{"compound": "CH3 adsorbed on Si-terminated NiSi2(111) precovered with 3.5 CH3 per nm²", "system": "lateral cell area: 1.15 nm²", "method": "r2SCAN+rVV10//rev-vdW-DF2", "remark": "the same calculation in rev-vdW-DF2 missed its lab check on clean surfaces", "adsorption energy, with more negative values meaning stronger binding [eV]": -2.45, "weakening of adsorption relative to the clean surface (positive if weaker) [eV]": 0.26}
{"compound": "ScAl", "space_group": "Pm-3m, cubic", "system": "freestanding nanowire (growth direction [110], diameter 0.45 nm), 4 atoms per unit cell, composition Al2Sc2", "method": "PBEsol on rescaled r2SCAN geometries", "remark": "functionals differ widely on its moments", "smeared DOS at E_F (Fermi level inside the gap) [states/(eV atom)]": 0.103}
{"compound": "aqueous conversion of [CrO3(C2H4O2)] (tetrahedral, singlet, ligand bound by 1 carboxyl O, protonated at carboxyl O) to [CrO2(C2H3O2)(OH)] (trigonal bipyramidal, singlet, ligand bound by 2 carboxyl O)", "system": "balanced by liquid water; ligand, in any protonation state: acetate", "method": "LC-ωPBE-D3(BJ)/SMD//B3LYP-D4 with no outer waters", "remark": "not checked against measurements", "change in standard Gibbs free energy at 25 °C [kJ mol⁻¹]": 11.4}
{"compound": "RuTi", "space_group": "Pm-3m, cubic", "system": "vacancy-mediated migration of rhodium, starting from Rh_Ti + V_Ti, lowest-energy pair with Rh moved to the Ru site", "method": "RPBE on r2SCAN geometries", "remark": "not checked against measurements; an upper bound; activation energies built on it missed their lab check", "migration energy for three-dimensional diffusion [eV]": 2.36, "highest saddle-point energy for solute jumps, relative to the most stable solute–vacancy pair [eV]": 0.97}
{"compound": "SiO2 on polar 4H-SiC surfaces", "system": "added Cl atom (bonded to 1 C at 1.77 Å; 0.8 Å into the amorphous SiO2 from the interface at the C face (000-1) of 4H-SiC) at a C dangling bond (backed by three Si) with added Cl (charge 0; 0.1 Å into the 4H-SiC from the interface at the C face (000-1) of 4H-SiC) in a stack", "method": "PBEsol ΔSCF on HSE06 geometries", "remark": "atoms' shifts narrowly missed their lab check; one small model of the interface", "Cl 2p3/2 BE (vs. 4H-SiC VBM, calibrated to one measured line) [eV]": 198.66}
{"compound": "amorphous oxide of In and Zn in the atomic ratio 1:5", "system": "O atom (bonded to 1 In and 3 Zn; 3.91 Å from the defect) at an O vacancy (charge 0; the missing O was bonded to 2 In and 2 Zn; nearest metals In at 1.7 Å, Zn at 1.9 Å, Zn at 2.1 Å, In at 2.9 Å and Zn at 3.2 Å)", "method": "DFT (r2SCAN)", "remark": "such values missed their lab check; a learned potential made the glass; it may ionize in a larger cell", "¹⁷O QCC (C_Q) [MHz]": 1.43, "η (EFG)": 0.53}
{"compound": "reaction Ru(C6H6)(chd)* → Ru(chd)* + C6H6* on Al-terminated RuAl(100) precovered with 22.3 Ru per nm²", "system": "1.61 nm² cell, chd: 1,3-cyclohexadiene", "method": "harmonic transition-state theory on optB88-vdW//rev-vdW-DF2", "remark": "the same calculation in rev-vdW-DF2 missed its lab check on clean surfaces' barriers; the saddle has no imaginary mode on a rigid slab; the program warned about an electronic state; the search may have missed a lower arrangement of the layer; an earlier saddle may be higher; may be too fast, as any rise to the separated fragments isn't counted", "log10 of the reaction probability per gas-surface collision at 300 °C": 0.0}
{"compound": "hexagonal lanthana", "system": "diffusion of oxygen-site sulfur via oxygen vacancies, path: the lowest for long-range travel within one plane, charge +2", "method": "DFT-PBEsol", "remark": "not checked against measurements", "diffusion barrier [eV]": 1.66, "activation volume for migration (positive when the barrier increases with pressure) [Å3]": 7.7, "strain derivative of the migration barrier for biaxial strain in the (001) plane (tensile positive) [meV/%]": -17, "(∂E_m/∂ε)_min over orientations, uniaxial stress along [100], tension positive [meV/%]": -52, "upper limit over orientations of the slope of hopping barrier versus tensile strain, uniaxial loading along [100] [meV/%]": 35}
{"compound": "transition state of the gas-phase abstraction Rh(EtCp)(cod) + OH → Rh(cyclo[CH2CH2CHCHCH2CHCHCH])(EtCp) + H2O", "system": "doublet path; cod: 1,5-cyclooctadiene", "method": "ωB97X-D3(BJ)", "imaginary frequency magnitude [1/cm]": 1517, "rhodium–oxygen interatomic distance for the additional bond joining the reactants [angstrom]": 2.40, "Mayer bond order (MBO) of the additional Rh–O bond linking the reactants": 0.39, "Σq_Hirshfeld (atoms of reactant 1) [e]": 0.26, "sum of atomic spin populations over the first reactant": 0.86}
{"compound": "polar orthorhombic HfO2 (space group 29) with a cation-site Sn fraction of 6.25%", "system": "(001) thin film, in-plane biaxial strain 0%, one Hf30Sn2O64 quasirandom supercell, homogeneous ferroelectric switching along the polar/spacer layer-exchange path", "method": "DFT (r2SCAN)", "remark": "not checked against measurements", "polarization switching barrier [meV per formula unit]": 80.1, "end-point energy difference of the switching path (final minus initial) at fixed dopant arrangement [meV per formula unit]": 0.0, "half of the polarisation reversal 2P_s along the c-axis [μC/cm2]": 50.0}
{"compound": "reactant complex of the gas-phase protolysis Ti(N(CH3)2)2Cl2 + HCOOH → Ti(N(CH3)2)(HCOO)Cl2 + HN(CH3)2", "system": "total electron spin 0", "method": "ωB97X-D3(BJ)", "S − ΣS(free reactants) at 298 K, 1 bar [J/(mol K)]": -171.3, "chlorine–hydrogen interatomic distance for the additional bond joining the reactants [angstrom]": 2.10, "Mayer bond order (MBO) of the additional Cl–H bond linking the reactants": 0.15, "Σq_Hirshfeld (atoms of reactant 1) [e]": -0.09}
{"compound": "amorphous oxide of Ga and Zn in the atomic ratio 2:1", "system": "O atom (neighbours Ga at 1.90 Å (which has 4 O), Zn at 1.98 Å (4 O), Zn at 2.05 Å (4 O), Zn at 2.10 Å (4 O); 1.75 Å from the defect) at an O vacancy (charge +2; the missing O was bonded to 2 Ga and 2 Zn; nearest metals Ga at 1.8 Å, Zn at 2.3 Å, Zn at 2.6 Å, Ga at 2.6 Å and Zn at 3.0 Å)", "method": "LAK with a full core hole on r2SCAN geometries", "remark": "such values missed their lab check; a learned potential made the glass; includes a lasting rearrangement of the glass", "O K-edge NEXAFS onset shift referenced to the same atom without the defect [eV]": 0.45, "O K-edge absorption centroid shift relative to the same atom without the defect [eV]": -0.64}
{"compound": "2H-tungsten diselenide", "space_group": "P63/mmc, hexagonal", "system": "Re_{W}–H_{i} complex, 2H stacking, cell parameters taken from experiment, defect charge 0", "method": "DFT (r2SCAN)", "average partial charge from Bader analysis of 2 selenium atoms 4.7 Å away from the defect center [e]": -0.54}
{"compound": "silicon-I", "system": "S_{Si}–Se_{Si} complex, charge +1, spin 1/2, about C3v symmetry, nucleus: Si with 4 Si at 2.35 to 2.37 Å, 3.79 Å from the atom with the most spin, mean of 6 alike", "method": "PBEsol on HSE06 geometries", "remark": "probably depends on the cell's size; sensitive to the k-mesh; the isotropic part lacks core polarization", "isotropic hyperfine interaction with the ²⁹Si nucleus [MHz]": -11.9, "²⁹Si dipolar hyperfine coupling T (A∥ = a_iso + 2T) [MHz]": -0.50}
{"compound": "tungsten (W)", "space_group": "Pm-3n, cubic", "system": "V solute", "method": "optB86b-vdW on r2SCAN geometries", "remark": "the same calculation in r2SCAN missed its lab check on differences between solutes", "equilibrium activation enthalpy of vacancy-assisted diffusion, with its most stable site as the zero of energy [eV]": 6.28}
{"compound": "the reaction SiBr3I* → SiBr2I* + Br* on Si-terminated Mo5Si3(110)", "method": "rev-vdW-DF2", "remark": "not checked against measurements", "surface reaction energy ΔE, each adsorbate in its own cell [eV]": -1.90}
{"compound": "clean AlAs(110) surface", "system": "reaction H2S(g) → SH* + H* (dissociative adsorption; SH goes to the Al atom and H to the As atom) at two bonded surface atoms (bare Al and bare As), lateral cell size 1.36 nm²", "method": "transition-state theory on HSE06-D3(BJ)//r2SCAN+rVV10", "remark": "r2SCAN+rVV10 missed its lab check on barriers", "log10 of the pseudo-first-order rate constant (s⁻¹) for reaction of a free site with the gas at 1 Torr and 400 °C": 4.2, "log10 of the pseudo-first-order rate constant (s⁻¹) for reaction of a free site with the gas at 1 Torr and 550 °C": 4.0, "log10 of the pseudo-first-order rate constant (s⁻¹) for reaction of a free site with the gas at 1 Torr and 700 °C": 3.8, "log10 of the first-order rate constant in s⁻¹ for barrier crossing from the adsorbed state at 400 °C": 6.7, "log10 of the first-order rate constant in s⁻¹ for barrier crossing from the adsorbed state at 550 °C": 7.9, "log10 of the first-order rate constant in s⁻¹ for barrier crossing from the adsorbed state at 700 °C": 8.8}
{"compound": "reaction Ta(SH)5(g) + e⁻ → Ta(SH)4(g) + SH⁻(g)", "method": "CCSD(T)//ωB97X-D3(BJ)", "remark": "not checked against measurements", "reaction threshold energy from thermochemistry at 0 K [eV]": 0.32}
{"compound": "the gas-phase oxidative addition RhCl(PF3) + GeH4 → RhH(GeH3)Cl(PF3)", "method": "ωB97X-D3(BJ)", "r(Ge···H) in the product (cleaved bond) [angstrom]": 2.65, "Ge–H Mayer bond order in the product (broken bond)": 0.04, "length of the newly formed Rh–Ge bond in the product [angstrom]": 2.37, "MBO of the newly formed Rh–Ge bond in the product": 0.93, "length of the newly formed Rh–H bond in the product [angstrom]": 1.50, "MBO of the newly formed Rh–H bond in the product": 0.92}
{"compound": "gas-phase ion-pair formation e⁻ + CuCl(NMe3) → CuCl⁻ + NMe3⁺ + e⁻", "method": "CCSD(T)//ωB97X-D3(BJ)", "remark": "not checked against measurements", "reaction threshold energy from thermochemistry at 0 K [eV]": 8.69}
{"compound": "CuAu-I Ga0.5Al0.5As", "system": "Ta_{i}, chemically ordered alloy", "method": "DD-RSH-CAM", "remark": "a lower state may be missing; spin-orbit coupling matters here, and is left out; less sure for a partly filled d or f shell; this method missed its lab check", "transition level ε(0/1−) measured down from the CBM [eV]": 0.12}
{"compound": "amorphous 1:1:4 indium-gallium-zinc oxide", "system": "H atom (neighbours Zn at 1.65 Å (which has 3 O), Zn at 1.66 Å (3 O); nearest O at 2.94 and 2.99 Å) at an O vacancy holding one H (charge +1; as H on metal; the missing O was bonded to 1 In and 2 Zn; nearest metals Zn at 1.7 Å, Zn at 1.7 Å, Zn at 2.8 Å, In at 3.0 Å and In at 3.3 Å)", "method": "LAK on r2SCAN geometries", "remark": "such values missed their lab check, which had only other elements; a learned potential made the glass; includes a lasting rearrangement of the glass", "C_Q(²H) [MHz]": -0.048, "η (EFG)": 0.89}
{"compound": "c-indium(III) oxide", "system": "Tc_{In}, In sublattice position coordinated by 6 O atoms, mean separation 2.18 Å, total spin magnetization 2 μB (charge state +2), 3 μB (charge state +1), metastable state of the +2 defect", "method": "DD-r2SCAN", "remark": "such values missed their lab check", "lattice relaxation energy in charge state +2, starting from the relaxed structure of charge state +1 [eV]": 0.90, "Huang–Rhys factor in charge state +2, starting from the geometry of charge state +1": 17, "accepting-mode phonon energy ħΩ for charge state +2, along the +2/+1 configuration coordinate [meV]": 47, "lattice relaxation energy in charge state +1, starting from the relaxed structure of charge state +2 [eV]": 0.98, "Huang–Rhys factor in charge state +1, starting from the geometry of charge state +2": 19, "accepting-mode phonon energy ħΩ for charge state +1, along the +2/+1 configuration coordinate [meV]": 47}
{"compound": "Si-O bond breaking by F⁻(aq) in SiO2 modeled as a Si(OSiH3)F2-OSiH3 cluster", "system": "3 additional explicit H₂O, etchant at 1 mol L⁻¹, alternative pathway (associative) rather than the lowest found", "method": "ωB97M-V/C-PCM//B3LYP-D4", "remark": "this method missed its lab check", "maximum Gibbs energy rise from the reactants or any minimum to a later transition state at 25 °C [kJ mol⁻¹]": 58.6}
{"compound": "amorphous In-Zn oxide (In:Zn = 5:1)", "system": "O atom (bonded to 3 In; 2.59 Å from the defect) at an O vacancy (charge +2; the missing O was bonded to 4 In; nearest metals In at 2.2 Å, In at 2.2 Å, In at 2.4 Å, In at 2.4 Å and In at 3.0 Å)", "method": "DFT (r2SCAN)", "remark": "such values missed their lab check; a learned potential made the glass", "¹⁷O QCC (C_Q) [MHz]": 4.92, "η (EFG)": 0.12}
{"compound": "NbF5* → NbF4* + F* on the Si-terminated NbSi2(10-12) surface with 3.3 N(CH3)2/nm² preadsorbed", "system": "lateral cell area: 1.53 nm²", "method": "rev-vdW-DF2", "remark": "the surface itself rearranges; the search may have missed a lower arrangement of the layer", "d(Nb–F) at the transition state for the bond being cleaved [angstrom]": 2.56, "magnitude of the TS imaginary frequency with the slab atoms held fixed [1/cm]": 64, "Q_ads^TS (Bader, net) [e]": -2.12, "ZPE correction to the forward barrier [eV]": -0.01}
{"compound": "baddeleyite (zirconium dioxide)", "system": "Sr_{Zr}–Ta_{Zr} complex, charge -2, spin 1/2, about C1 symmetry, nucleus: Zr with 7 O at 2.06 to 2.27 Å, 3.42 Å from the atom with the most spin", "method": "hybrid DFT (HSE06)", "remark": "hardly checked against measurements for such a metal; the isotropic part lacks core polarization", "⁹¹Zr anisotropic hyperfine coupling constant b (A∥ = a + 2b) [MHz]": 0.51}
{"compound": "a bilayer of WSSe (S-W-Se from the bottom) on WSSe (Se-W-S from the bottom) sliding from AbA BcB to AbA CaC stacking", "system": "under a vertical pressure of 4 GPa, sites lettered from the bottom, anions in capitals", "method": "r2SCAN+rVV10", "remark": "this method missed its lab check", "shear domain wall width (Frenkel-Kontorova model) [nm]": 2.77}
{"compound": "otherwise hydrogen-terminated diamond(111)", "system": "reaction BH3(g) → BH2* + H* (dissociative adsorption) at two neighbouring top atoms (bare C and bare C), lateral cell area of 0.88 nm²", "method": "r2SCAN+rVV10", "remark": "not checked against measurements; a structure isn't fully relaxed; its electronic state is in doubt", "reaction energy from separated reactants to product [eV]": -3.77}
{"compound": "copper (Cu)", "space_group": "Fm-3m, cubic", "system": "adsorbed I* on the (111) facet, surface: vicinal (332) (unreconstructed), step: B (close-packed, triangular microfacet), terrace width: 11.7 Å, coverage: 1 I/7.6 Å of step, site: hcp at step, coordination: 1 Cu_edge + 2 Cu_terrace", "method": "DFT-PBEsol", "remark": "not checked against measurements", "energy relative to the most stable terrace site [eV]": -0.10}
{"compound": "F⁻ attack on Si(OH)F2-OH with Si–O bond breaking in aqueous medium", "system": "3 additional explicit water molecules, 1 M etchant, associative mechanism", "method": "PBE0-D3(BJ)/SMD//B3LYP-D4", "remark": "this method missed its lab check", "maximum Gibbs energy rise from the reactants or any minimum to a later transition state at 25 °C [kJ mol⁻¹]": 72.8, "log10 of the Eyring rate constant per bond (s⁻¹) at 25 °C and 1 M etchant": 0.0}
{"compound": "W diffusion along the Σ = 9 (114)[1-10] symmetric tilt boundary in body-centered cubic Mo", "method": "RPBE", "remark": "the same calculation in r2SCAN missed its lab check", "migration energy of the W–vacancy pair on Mo sites along [1-10] [eV]": 1.30, "migration energy of the W–vacancy pair on Mo sites along [22-1] [eV]": 1.30, "migration energy of the W interstitial or interstitialcy along [1-10] [eV]": 0.98, "migration energy of the W interstitial or interstitialcy along [22-1] [eV]": 1.07}